According to PBEsol+D3, a neutral vacant P site (Va$_{P}$) (site 5 of 5) in Ga$_5$AlNP$_5$ (space group Pm, no. 6) (24-atom supercell) (remark: doubtful) has a net spin moment of the cell of 0.202 μB and a largest spin moment on one atom of 0.038 μB.

According to DFT (PBEsol), a Hf-on-Nb substitution (Hf$_{Nb}$) (3-fold site) in hexagonal perovskite Ba$_5$Nb$_4$O$_{15}$ (1 in every 4 substituted) has a net spin moment of the cell of 1.002 μB and a largest spin moment on one atom of 0.248 μB.

According to r2SCAN+rVV10, a neutral F vacancy in Cs2MnF2Cl4 (space group I4/mmm) (36-atom cell) has a net spin moment of the cell of 13 μB and a largest spin moment on one atom of 3.468 μB.

According to revTPSS, neutral antisite Al on the P sublattice (Al$_{P}$) (site 1 of 3) in Ga$_6$Al$_2$P$_3$As$_5$ (space group Pm, no. 6) (32-atom supercell) (remark: doubtful) has a net spin moment of the cell of 0.444 μB and a largest spin moment on one atom of 0.041 μB.

According to DFT (PBEsol), a Co-on-Al substitution (Co$_{Al}$) in chalcopyrite CuAlS$_2$ (1 in every 8 substituted) has a net spin moment of the cell of 2 μB and a largest spin moment on one atom of 1.602 μB.

According to B1WC, In substituting for Pb (site 1 of 2) in Pb3SnO6 (space group R-3) (8.33% In) (remark: doubtful) has a net spin moment of the cell of 1 μB.

At the r2SCAN+D3(BJ)-ATM level, sulfur substituting for bromine (site 2 of 2) in RbK₂SbBr₆ (space group R3, #146) (1/18 substitution) shows a net spin moment of the cell of 1 μB and a largest spin moment on one atom of 0.173 μB.

According to DFT (r2SCAN), an In-on-vanadium substitution (In$_{V}$) in monazite-type LaVO$_4$ (25% In-doped) (remark: doubtful: two programs disagree under PBEsol) has a net spin moment of the cell of 2 μB and a largest spin moment on one atom of 0.885 μB.

At the DFT (r2SCAN) level, a neutral vacant P site (Va$_{P}$) in Al$_4$P$_2$AsSb (space group Amm2, no. 38) (48-atom supercell) (remark: doubtful: the moment doesn't fit the electron count, so bands are partly filled on this k-mesh) shows a net spin moment of the cell of 0.751 μB and a largest spin moment on one atom of 0.096 μB.

According to DFT (r2SCAN), a Cr substitutional (Cr$_{Ge}$) (site 1 of 2) in Ge (space group P4$_3$2$_1$2, no. 96) (1 in every 48 substituted) has a net spin moment of the cell of 2 μB and a largest spin moment on one atom of 3.141 μB.

At the DFT (r2SCAN) level, a Cl-on-O substitution (Cl$_{O}$) in VOF$_2$ (space group Pnn2, no. 34) (1 in every 8 substituted) shows a net spin moment of the cell of 9 μB and a largest spin moment on one atom of 1.434 μB.

According to DFT (PBEsol), an Au-on-Si substitution (Au$_{Si}$) in beta-Si$_3$N$_4$ (space group P6$_3$/m, no. 176) (1 in every 18 substituted) (remark: doubtful: the cell isn't fully relaxed) has a net spin moment of the cell of 0.000 μB and a largest spin moment on one atom of 0.000 μB.

According to r2SCAN+rVV10, a neutral vacant O site (Va$_{O}$) (next to 2 Fe) in Ba$_3$MgFe$_2$O$_9$ (space group P-3m1, no. 164) (30-atom supercell) has a net spin moment of the cell of 0.000 μB and a largest spin moment on one atom of 2.977 μB.

According to DFT (PBEsol), a neutral vacant Tl site (Va$_{Tl}$) (site 3 of 3) in Tl$_3$TiOF$_5$ (space group P1, no. 1) (30-atom supercell) has a net spin moment of the cell of 1 μB and a largest spin moment on one atom of 0.211 μB.

At the r2SCAN+rVV10 level, a neutral vacant P site (Va$_{P}$) (site 2 of 3) in In$_2$PSb (space group Pm, no. 6) (24-atom supercell) (remark: doubtful) shows a net spin moment of the cell of 0.332 μB and a largest spin moment on one atom of 0.029 μB.

At the r2SCAN+D3(BJ)-ATM level, a Ge-on-In substitution (Ge$_{In}$) (site 4 of 4) in CdIn$_4$P$_4$S (space group R3m, no. 160) (1 in every 16 substituted) (remark: doubtful: the moment doesn't fit the electron count, so bands are partly filled on this k-mesh) shows a net spin moment of the cell of 0.704 μB and a largest spin moment on one atom of 0.101 μB.

At the hybrid DFT (HSE06) level, a Zr-on-Ti substitution (Zr$_{Ti}$) (site 1 of 2) in HfTi$_2$Cr$_2$N$_5$ (space group R3m, no. 160) (1 in every 8 substituted) shows a net spin moment of the cell of 21 μB and a largest spin moment on one atom of 2.521 μB.

According to HSE12s, a Sr-on-Co substitution (Sr$_{Co}$) (site 3 of 3) in Co$_3$TeO$_6$ (space group R3, no. 146) (1 in every 12 substituted) (remark: not the ground state) has a net spin moment of the cell of 33 μB and a largest spin moment on one atom of 2.743 μB.

At the LDA+U+SOC level, a Gd-on-Bi substitution (Gd$_{Bi}$) in alpha-Bi$_2$Se$_3$ (1 in every 14 substituted) shows a net spin moment of the cell of 6.979 μB, a largest spin moment on one atom of 6.850 μB and a largest orbital moment on one atom, in size of 0.011 μB.

At the DFT (PBEsol) level, Ag substituting for Mg in Li2CaMgCl6 (space group R3) (1 in 4) shows a net spin moment of the cell of 1 μB and a largest spin moment on one atom of 0.357 μB.

According to N12, neutral antisite Mg on the Sc sublattice (Mg$_{Sc}$) (site 1 of 2) in Mg$_3$Sc$_2$SiO$_8$ (space group Cm, no. 8) (28-atom supercell) has a net spin moment of the cell of 1 μB and a largest spin moment on one atom of 0.495 μB.

According to TASK, a P-on-O substitution (P$_{O}$) in cubic perovskite BaZrO$_3$ (8.33% P-doped) has a net spin moment of the cell of 0.996 μB and a largest spin moment on one atom of 0.346 μB.

At the DFT (PBEsol) level, a neutral vacant Rb site (Va$_{Rb}$) in RbKCa$_2$Sb$_2$ (space group P4mm, no. 99) (24-atom supercell) (remark: doubtful) shows a net spin moment of the cell of 0.136 μB and a largest spin moment on one atom of 0.010 μB.

According to M05-2X, V substituting for Ti in Sr2TiO3F2 (space group P4/nmm) (25% V) has a net spin moment of the cell of 1 μB and a largest spin moment on one atom of 0.969 μB.